Calculated properties

Within HSE06 on r²SCAN geometries, an O atom (bonded to 2 In, 1 Ga and 1 Zn; 2.93 Å from the defect) at interstitial H (charge -1; as H on metal; nearest metals Zn at 1.6 Å, In at 1.9 Å, Zn at 2.9 Å, In at 3.1 Å and Ga at 3.2 Å) in amorphous InGaZnO4 (cooled at 270 K/ps) (remark: such values missed their lab check; a learned potential made the glass; usually not the lowest form at this charge; the sign means little, as η is near 1) is found to have a C_Q(¹⁷O) of -1.94 MHz. thiophene adsorbed on fluorinated α-Al2O3(0001), with 15.3 bridging F per nm² (coverage 0.73 per nm², intact) was studied in r²SCAN+rVV10, where its net atoms-in-molecules (Bader) charge on the adsorbate equals 0.03 e and its VL shift upon adsorption equals 0.00 eV. one adsorbed Ir atom on a (110)-oriented Cu substrate compressed by 3% along both in-plane directions was studied in transition-state theory on PBEsol with r²SCAN+rVV10's prefactor (remark: not checked against measurements; the adatom is metastable, as it's lower once it enters or rearranges the surface; the adatom is partly embedded, or the surface buckles under it; the prefactor is assumed, and may be tenfold off; only a scale, as the barrier is under 3 kT), where its exchange rate per path with a surface atom at 25 °C equals 1.5e+12 s⁻¹, its exchange rate per path with a surface atom at 100 °C equals 1.9e+12 s⁻¹, its exchange rate per path with a surface atom at 250 °C equals 2.5e+12 s⁻¹ and its exchange rate per path with a surface atom at 400 °C equals 2.9e+12 s⁻¹. Within r²SCAN+rVV10//rev-vdW-DF2, Mo(N(CH3)2)4 adsorbed on Si-terminated hexagonal MoSi2(10-11) (remark: the same calculation in rev-vdW-DF2 missed its lab check) is found to have a chemisorption or physisorption energy (negative if bound) of -2.89 eV and an energy of formation from Mo(s), CH4(g), NH3(g) and H2(g) of 7.35 eV. The reaction O-H* + MoO2Cl2 → O-MoO2Cl* + HCl (first ligand exchange) on hydroxylated rutile SnO2(110), with 4.7 terminal OH and 4.7 bridging OH per nm² (1.29 nm² cell) was studied in transition-state theory on rev-vdW-DF2//r²SCAN+rVV10 (remark: r2SCAN+rVV10 missed its lab check on barriers; sensitive to the slab's thickness), where its log10[k(300 °C)/s⁻¹], starting from the adsorbed state equals 9.6 and its log10[k(400 °C)/s⁻¹], starting from the adsorbed state equals 10.2. the reaction Mo(NH)Cl4* → MoCl4* + NH* on Mo/N-terminated β-Mo2N(001) was studied in harmonic transition-state theory on rev-vdW-DF2 (remark: this method missed its lab check on barriers), where its log10(k_f/s⁻¹) at 200 °C equals 2.1, its log10(k_f/s⁻¹) at 300 °C equals 4.1, its log10(k_f/s⁻¹) at 400 °C equals 5.6 and its log10(k_rev/s⁻¹) at 300 °C, per site at unit coverages equals -0.8. MoHCp adsorbed on Mo(110) was studied in rev-vdW-DF2, where its net QTAIM charge on the adsorbate equals -1.36 e, its work function change upon adsorption at one adsorbate per 1.12 nm² equals -0.79 eV and its highest harmonic wavenumber of the adsorbate equals 3054 cm⁻¹. Within r²SCAN on r²SCAN+rVV10 geometries, a free-standing (001) slab of polar orthorhombic (Pca21) HfO2 with 6 cation layers (polar axis c, 1×2 cell, with 2 × (OH⁻ added on the positive face and H⁺ added on the negative face), doped with 1 Ca for Hf and 1 O vacancy per 52 Å² cell, dopants in the outermost cation layer at the polarization's negative face) (remark: not checked against measurements; sensitive to the arrangement of H) is found to have a Δ[E_vac(+P face) − E_vac(−P face)] on doping of 0.04 eV. Within r²SCAN-D4//ωB97X-D3(BJ), gaseous SnCl2(NMe3) (name: dichloro(trimethylamine)tin) (remark: not checked against measurements) is found to have an ionisation energy (vertical) of 8.57 eV, an adiabatic ionisation potential (AIP) of 8.20 eV, an EA_ad (anion is a loosely bound fragment complex) of 0.72 eV and a VDE (anion optimizes to a loose complex of fragments) of 1.92 eV. Within HSE06 ΔSCF on r²SCAN+rVV10 geometries, an O atom (in ClMoO2; bonded to Mo, and to Ge of the surface) of the adsorbed product of the step MoO2Cl2 → MoO2Cl* + Cl* on p(2×2) asymmetric-dimer reconstruction of clean Ge(100) (coverage 0.78 per nm²) (remark: its lab check passed, but had no case like this; the product may have lower forms; less sure, as electrons probably drifted into a level that the hole pulls down) is found to have an O 1s binding energy (referenced to the vacuum level of the adsorbate-free surface, calibrated to one measured line) of 535.06 eV. alpha-hafnium diantimonide (r2SCAN structure, axes c < a < b) was studied in PBEsol + Boltzmann transport with a constant relaxation time (remark: the same calculation in r2SCAN missed its lab check on Hall coefficients for a constant mean free path; the mean Hall coefficient's sign depends on the scattering that is assumed; so anisotropic that a polycrystal's value can lie far from the mean), where its ordinary Hall effect (OHE) coefficient in a weak a-axis magnetic field at 295 K (negative for electrons) equals -9.19 ×10⁻¹⁰ m³/C, its normal Hall coefficient at 295 K (low field along b, negative for n-type conduction) equals -18.8 ×10⁻¹⁰ m³/C, its low-field ordinary Hall coeff. (295 K, B ∥ c, n-type negative) equals -49.9 ×10⁻¹⁰ m³/C and its direction-averaged initial slope dρ_H/dB of the ordinary Hall resistivity at 295 K (negative if electron-like) equals -26.0 ×10⁻¹⁰ m³/C. Within r²SCAN+rVV10, the etch step CH2F2(g) → CH2F (on 1 Si) + F (on 1 Si) (CH2F2 breaking its C-F bond) on pristine Si(100) in the p(2×2) asymmetric-dimer structure (1.18 nm² cell) (remark: not checked against measurements) is found to have an adsorption energy ΔE_ads of the unreacted species (more negative = more strongly bound) of -0.29 eV, an energy of reaction (infinitely separated reactants to product) of -3.11 eV and a reaction energy from separated reactants to product at the most favorable site found of -3.29 eV.